r²SCAN on HSE06 geometries run on wurtzite AlN (space group P63mc), Na_Al center, charge +2, spin 1, about C3v symmetry, nucleus: Na with 4 N at 2.21 to 2.28 Å, part of the defect, 2.21 Å from the atom with the most spin (remark: the ground state is unsure; may be spin-contaminated) finished: e²qQ/h for ²³Na = 0.57 MHz, spin density integrated over the atom's Voronoi cell = 0.075 electrons
PBEsol ΔSCF on r²SCAN+rVV10 geometries run on Ru(0001) with one hcp-bound O atom per four top-layer Ru atoms (2×2 periodicity), C atom (bonded to 3 H and C; one of 2 alike) of intact adsorbed HNEt2, coverage 0.99 per nm² (remark: its lab check passed, but had no case like this; the hole is probably overscreened in this small cell) finished: EB(C 1s) (EF = 0, calibrated to one experimental line) = 284.56 eV